Simulation summary

| formula | case | functional | remark | calculated gap of the thin slab with its surface states (before the step) [eV] | highest occupied level of the slab (before the step, relative to vacuum) [eV] | lowest unoccupied level of the slab (before the step, relative to vacuum) [eV] | calculated gap of the thin slab with its surface states (at the transition state) [eV] | calculated gap of the thin slab with its surface states (with the products adsorbed) [eV] |
|---|---|---|---|---|---|---|---|---|
| amorphous SiO2 with 4.1 OH per nm² | etch step (*O)2SiCl2 + HF(g) → (*O)SiCl2F + *OH (HF breaking the Si-O back bond; once the site has reacted with 1 HCl), at the Si that starts bonded to O at 1.60, O at 1.61, Cl at 2.02 and Cl at 2.04 Å, whose 1.61 Å bond breaks, 1.45 nm² cell | HSE06-D3(BJ)//r2SCAN+rVV10 | one patch of a glass that a learned potential made; one site of one small amorphous model; the surface is metastable, as it has a lower form | 7.42 | -8.91 | -1.50 | 7.40 | 7.49 |